Calculated properties

Compound	Space group	Case	Method	Remark	Result
a-In-Ga-O (cation ratio In:Ga = 1:1)	-	O atom (bonded to 3 In at 2.02 to 2.09 Å), no defects, quench #6	HSE06 on r2SCAN geometries	such values missed their lab check; a learned potential made the glass	oxygen-17 quadrupolar coupling C_Q 4.72 MHz
AlN(0001) at θ(F) = 0.75 ML with respect to top-layer Al	-	ligand transfer F* + Hacac → acac* + HF, which hands acac to a top Al atom (originally bonded to 3 N and 3 F), periodic surface cell, 1.33 nm² in area	RPBE//r2SCAN+rVV10	not checked against measurements; other bonds change too; the polar slab has an unscreened field; the product has a lower form	overall reaction energy, separated reactants to separated products -0.74 eV; reaction energy of the product desorption step 1.10 eV
solid Pt(C12H27O4Si)(cod)(Me) (C12H27O4Si has SMILES CC(C)(C)O[Si]([O-])(OC(C)(C)C)OC(C)(C)C)	-	molecular solid crystallizing in P21/c, primitive cell containing 4 formula units	rev-vdW-DF2	-	mean Pt–O bond distance 2.007 Å; mean Pt–C bond distance 2.173 Å; shortest intermolecular d(C···H) 2.68 Å; minimum intermolecular H–H distance 2.21 Å; minimum intermolecular C–C distance 3.47 Å; shortest intermolecular d(Pt···C) 3.79 Å
the gas-phase silylation Rh(MeCp)(chd) + SiH4 → Rh(SiH3)(chd) + MeCpH	-	MeCpH: 1-methylcyclopentadiene, chd: 1,3-cyclohexadiene	transition-state theory with Eckart tunneling on PW6B95-D3(BJ)//ωB97X-D3(BJ)	not checked against measurements; part of the path wasn't followed, so the barrier may be higher; a far lower saddle may exist; another path may be far faster	log10 of the high-pressure-limit rate constant (cm³ molecule⁻¹ s⁻¹) at 100 °C -33.2; log10 of the high-pressure-limit rate constant (cm³ molecule⁻¹ s⁻¹) at 200 °C -27.6; log10 of the high-pressure-limit rate constant (cm³ molecule⁻¹ s⁻¹) at 300 °C -24.8; log10 of the high-pressure-limit rate constant (cm³ molecule⁻¹ s⁻¹) at 400 °C -22.9
sublimation 1/3 Au3(C5HF6N2)3(s) → AuC5F6HN2(g) (C5HF6N2 has SMILES FC(F)(F)c1cc(C(F)(F)F)[n-]n1)	-	molecular solid crystallizing in P-1, primitive cell containing 2 formula units	r2SCAN-D4//rev-vdW-DF2	the same calculation in rev-vdW-DF2 missed its lab check on differences between like compounds	static energy of sublimation ΔE_sub, phonons and molecular vibrations excluded 327.6 kJ/mol; molar enthalpy of sublimation at T = 298 K, taken as the electronic sublimation energy minus 2RT 322.6 kJ/mol
solid Ni(C9H21Si2)2 (C9H21Si2 has SMILES C[Si](C)(C)C=C[CH-][Si](C)(C)C)	-	molecular crystal in P21/c with Z = 4 in the primitive cell, ordered approximant of a disordered structure	r2SCAN+rVV10//rev-vdW-DF2	the same calculation in rev-vdW-DF2 missed its lab check on differences between like compounds	static energy of sublimation ΔE_sub, phonons and molecular vibrations excluded 125.0 kJ/mol; molar enthalpy of sublimation at T = 298 K, taken as the electronic sublimation energy minus 2RT 120.1 kJ/mol
the gas-phase ligand exchange RhCl3 + Si2H6 → RhHCl2 + SiH3SiH2Cl	-	-	transition-state theory with Eckart tunneling on ωB97M-V//ωB97X-D3(BJ)	not checked against measurements; in ωB97M-V at 300 °C it's limited by collisions, so only an upper bound; a ground state's spin is unsure; needs a change of spin, so may be far slower; overstated, as the saddle lies below the reactants; a path in another spin may be far faster	log10 k (k in cm³ molecule⁻¹ s⁻¹, 100 °C, triplet path, high-pressure limit) -9.5; log10 k (k in cm³ molecule⁻¹ s⁻¹, 200 °C, triplet path, high-pressure limit) -9.5; log10 k (k in cm³ molecule⁻¹ s⁻¹, 300 °C, triplet path, high-pressure limit) -9.5; log10 k (k in cm³ molecule⁻¹ s⁻¹, 400 °C, triplet path, high-pressure limit) -9.8
alpha-Al2O3	R-3c, rhombohedral	Ta_{i}, μ_tot(q = -1) = 2 μB, μ_tot(q = -2) = 1 μB, q = -1 in a metastable atomic configuration	DFT (r2SCAN)	one charge is never the lowest (negative U); such energies were too low in their lab check	photon energy of vertical emission on electron capture at charge -1, if radiative 0.73 eV; vertical excitation energy from the defect level to the CBM, initial charge state -2 3.05 eV; vertical PL energy, valence band hole captured by the defect at q = -2 4.10 eV; Franck-Condon photoionization energy for hole release from charge -1 6.42 eV
(2×1)-reconstructed Si(100) surface with each dimer atom capped by one H	-	surface Si atom (bonded to H and 2 Si, and to Cl of the adsorbate; 0.1 Å above the adsorbate-free surface's top heavy atom) beside adsorbed atomic Cl, 0.85 nm⁻² coverage	r2SCAN ΔSCF on r2SCAN+rVV10 geometries	its lab check passed, but had no case like this; a bond of the surface opens	Si 2p3/2 binding energy (referenced to the vacuum level of the adsorbate-free surface, calibrated to one measured line) 105.08 eV; Si 2p3/2 chemical shift referenced to the substrate's own Si 2p3/2 line 1.23 eV; initial-state contribution to the Si 2p3/2 core-level shift relative to the substrate peak 0.75 eV; relaxation contribution to the Si 2p3/2 chemical shift with respect to the substrate peak 0.48 eV
Al diffusion along the Mo(110)/Ti-terminated TiN(111) coincidence interface	-	domain-matched at 14:13 surface unit cells, 0.8° twist, TiN carrying strains of 0.2% and -2.7%	RPBE	the same calculation in r2SCAN missed its lab check; an idealized interface; may depend on the cell's width	activation energy difference relative to bulk diffusion, along the easiest direction -0.28 eV; activation energy in the easiest direction minus the bulk value, plus the segregation energy -0.40 eV
[TiF2(OH)3(H2O)]²⁻ dissolved in water	-	doublet state, octahedral geometry	B3LYP-D4/C-PCM with no outer waters	-	minimum Ti–F bond length 1.981 Å; longest bonded Ti–F distance 2.028 Å; shortest distance from Ti to a coordinated hydroxide oxygen 2.002 Å; longest Ti–OH bond 2.053 Å; length of the Ti–O(aqua) bond 2.432 Å
B3 AlP	-	Cr_{Al}, charge state +1, 2 unpaired electrons, free-carrier scattering neglected, defect concentration 1 × 10²⁰ cm⁻³	r2SCAN + T-matrix and Boltzmann transport	this method missed its lab check on dopants that give free carriers; the defect's scattering is probably a little low; leaves out scattering by the defect's spin or reorientation	κ_lat(200 K) 101 W/m·K; κ_lat(400 K) 51.1 W/m·K; κ_lat(600 K) 34.5 W/m·K
amorphous In-Zn oxide (In:Zn = 2:1)	-	In atom (neighbours O at 2.04, 2.05, 2.15, 2.31 and 2.34 Å; nearest metal In at 3.32 Å; 2.58 Å from the defect) at interstitial H (charge +1; as a hydroxyl; nearest metals In at 2.6 Å, In at 2.7 Å, In at 2.8 Å, In at 2.9 Å and In at 3.0 Å)	DFT (r2SCAN)	such values missed their lab check, which had only other elements; a learned potential made the glass; the sign means little, as η is near 1	C_Q(¹¹⁵In) -398 MHz; EFG asymmetry parameter η 0.98
quartz-type GeO2	-	Al_{Ge}-Si_{Ge} pair, charge -1, C1 symmetry, local vibrational mode: the 5th highest of 11, in a phonon gap	DFT (r2SCAN)	its lab check passed, but had no case like this	harmonic vibrational frequency shift on substituting ³⁰Si for the defect's ²⁸Si -8.1 cm-1; ¹⁶O → ¹⁸O isotope shift of the harmonic frequency for an O atom 1.64 Å from the defect Si atom -8.6 cm-1
Ru(0001), with a quarter layer of O in hcp hollows (2×2)	-	surface O atom (bonded to 2 Ru, and to Si of the adsorbate; 0.6 Å above the adsorbate-free surface's top heavy atom) beside reacted SiH2(NEt2)2 (split into C8H20N2Si (on O and Ru) and 2 × H (on Ru)), coverage 0.57 per nm²	RPBE ΔSCF on r2SCAN+rVV10 geometries	its lab check passed, but had no case like this; other products may be lower	EB(O 1s) (EF = 0, calibrated to one experimental line) 529.81 eV
a-Ga-Zn-O (cation ratio Ga:Zn = 1:1)	-	Zn atom (neighbours O at 1.86, 1.92, 2.05 and 2.28 Å; nearest metal Ga at 2.73 Å; 1.53 Å from the defect) at an O vacancy (charge +2; the missing O was bonded to 2 Ga and 1 Zn; nearest metals Zn at 1.5 Å, Ga at 2.1 Å, Ga at 2.9 Å, Zn at 3.1 Å and Ga at 3.3 Å)	HSE06 ΔSCF on r2SCAN geometries	not checked against measurements; a learned potential made the glass; includes a lasting rearrangement of the glass; without the cell's charged background, about 0.2 eV higher per unit of positive charge	Zn 2p chemical shift in binding energy, referenced to the average of all Zn sites in the defect-free film 0.56 eV
F penetration into Ir(111)	-	the most weakly bound atom of an adsorbed layer of 10.3 F atoms/nm² (6 per cell), with the others left on the surface, from its most stable site on the surface to that 2.15 to 4.3 Å deep	RPBE on rescaled rev-vdW-DF2 geometries	not checked against measurements; the saddle leads to a state with a displaced host atom	Ea (overall, without ZPE) 6.12 eV
the reaction Ni(iPr-amd)2(g) + 2 SiH2I2(g) → NiSi2(s) + 2 CH3CH(CH3)NCHCH3(g) + 2 CH3CN(g) + C2H2(g) + 2 H2(g) + 4 HI(g)	-	iPr-amd: N,N'-diisopropylacetamidinate	r2SCAN+rVV10//rev-vdW-DF2	this method missed its lab check, putting depositions too far uphill	ZPE-uncorrected reaction energy (electronic energies only) 7.36 eV; ΔG at 200 °C with each gas at 1 bar 0.66 eV; ΔG at 300 °C with each gas at 1 bar -0.52 eV; ΔG at 400 °C with each gas at 1 bar -1.71 eV
PtAl2	Fm-3m, cubic	La_{Pt}	optB86b-vdW on r2SCAN geometries	not checked against measurements	heat of solution of lanthanum (references: bulk La and bulk Pt) 3.67 eV
V-substituted Si3Ge (P-4m2, 6.25% of Ge atoms replaced, dopant density 7.5×10²⁰ cm⁻³)	-	ordered alloy supercell, periodic charge-neutral doping, pristine r2SCAN lattice constants, SOC not included	HSE06 on r2SCAN geometries	not checked against measurements	dopant-induced shift ΔE of the lowest-lying sublevel of the majority-spin valence-band edge -0.242 eV; spectral weight w of the lowest-lying sublevel of the majority-spin valence-band edge 79 %; doping-induced energy shift of the second-lowest VBM sublevel, majority spin 1.319 eV; share of the valence-band-edge spectral weight in its second-lowest split component (majority spin) 11 %
Mo on Al's site near the interface of amorphous Al2O3 on amorphous InGa3Zn2O8	-	0.0 Å into the amorphous InGa3Zn2O8 from interface 1, at a site bonded to 5 O	TASK	one site in one model	thermodynamic transition level ε(+2/+1) relative to the valence band maximum of amorphous InGa3Zn2O8 1.62 eV
NO* on CO-precovered Rh(111), 9.9 CO nm⁻²	-	slab area 1.01 × 10⁻¹⁴ cm² per cell	rev-vdW-DF2	this method missed its lab check on clean surfaces	binding energy to the surface (negative if bound) -2.09 eV; adsorption energy penalty vs. the clean surface (positive = weaker binding) 0.59 eV
wurtzite GaN	P63mc, hexagonal	Li_{Ga}-Zn_{Ga} pair, charge -1, spin 1, about Cs symmetry, nucleus: Zn with 4 N at 2.00 to 2.03 Å, part of the defect, 3.29 Å from the atom with the most spin	r2SCAN on HSE06 geometries	-	⁶⁷Zn electric quadrupole coupling e²qQ/h 13.4 MHz; N↑ − N↓ in the atom's Voronoi cell 0.027 electrons
Mo/N-terminated β-Mo2N(001) with adsorbed Mo(PF3)5	-	-	RPBE//rev-vdW-DF2	the same calculation in rev-vdW-DF2 missed its lab check; some starts fell apart, so it may be short-lived	E_form using solid Mo and HF, PH3 and H2 gases as references -6.36 eV
RuSi	Pm-3m	in shear on (112) along [11-1], other stresses relaxed	DFT (PBEsol)	-	τ_true(γ = 1.4%) 1.81 GPa; τ_true(γ = 3.5%) 4.66 GPa; τ_true(γ = 7%) 9.27 GPa; τ_true(γ = 10.5%) 13.3 GPa
(0001) face of beta-Si3N4 carrying 6.0 NH2 sites and 6.0 NH sites per nm²	-	band of the Si-N stretch of NH bonded to Hf and Si (mixed with the twist of NH2 bonded to Hf and Si; one mode per cell) at the reacting site after the step N-H* + N-Hf(NH2)3* → (N)2Hf(NH2)2* + NH3 (earlier: HfCl4 binds at N-H and loses Cl as HCl, then NH3 replaces the grafted group's Cl with NH2, releasing HCl (three times)), computational cell 1.5 nm² in area	DFT (PBEsol)	such values missed their lab check in r2SCAN+rVV10; the product may have lower forms	ν̃_harm 865 cm-1
RhCl3 adsorbed on Si-terminated MnP-structured RhSi(011) (b < a < c) precovered with 15.2 H nm⁻²	-	slab area 1.58 × 10⁻¹⁴ cm² per cell	rev-vdW-DF2	this method missed its lab check on clean surfaces; an adsorbed state may be short-lived	binding energy to the surface (negative if bound) -3.62 eV
bare TiN (100) substrate	-	Cl atom (in Cl3Si; bonded to Si; one of 2 alike) of the adsorbed product of the step Si2Cl6 → SiCl3* + SiCl3* (SiCl3 = trichlorosilyl), 0.86 nm⁻² coverage	r2SCAN+rVV10	the product may have lower forms	d(Cl–Si) 2.07 Å; height h above the top non-H atom of the adsorbate-free slab 4.3 Å
α-cristobalite SiO2(101) with 4.9 single silanols per nm²	-	band of the antisymmetric Hf-Cl stretch of Cl bonded to Hf (one mode per cell) at the reacting site after the step Ta-O-H* + HfCl4 → Ta-O-HfCl3* + HCl (earlier: TaCl5 binds at O-H and loses Cl as HCl, then H2O replaces the grafted group's Cl with OH, releasing HCl (four times)), 1.6 nm² cell	r2SCAN+rVV10	such values missed their lab check in r2SCAN+rVV10; the product may have lower forms; less sure, as it couples to atoms that were held	ν̃_harm 331 cm-1; harmonic band position after H → D exchange 327 cm-1
N at a subsurface interstitial site of the Al/Ru-terminated RuAl(110) surface	-	4 N* per cell, areal density 5.3 nm⁻², weakest-binding one moved to its minimum-energy site 2.15–4.3 Å under the surface, other N* staying adsorbed	r2SCAN+rVV10 on rescaled rev-vdW-DF2 geometries	the same calculation in rev-vdW-DF2 missed its lab check on pure metals; the slab may have a lower magnetic state	energy relative to the adsorbed state N* 0.85 eV
single Ti adatom on 1.5%-biaxially-tensile-strained graphene	-	-	DFT (PBEsol)	the same calculation in r2SCAN+rVV10 missed its lab check on metal adatoms; a closer site of lower spin may have been missed	atomic adsorption energy with respect to the isolated atom (negative means binding) -2.278 eV
diamond-cubic Ge	Fd-3m	Si on Ge's site next to Si on Ge's site, at the measured lattice, charge 0, D3d symmetry, local vibrational mode: the 3rd highest of 3, shared by the defect's Si and Si, 2-fold degenerate	hybrid DFT (HSE06)	-	harmonic vibrational frequency (64-site supercell, single k-point) 364 cm-1